Q: What does r2SCAN on HSE06 geometries give for the Be–vacancy complex (BeAl–VAl) in w-AlN (charge -1, spin 3/2, about Cs symmetry, nucleus: Al with 4 N at 1.85 to 1.90 Å, 3.79 Å from the atom with the most spin, mean of 2 alike) (remark: a state with opposed spins is lower; the ground state is unsure; the isotropic part lacks core polarization)?
A: The isotropic ²⁷Al hyperfine coupling a is -7.21 MHz and the axial ²⁷Al hyperfine coupling b (A∥ = a + 2b) is 0.39 MHz.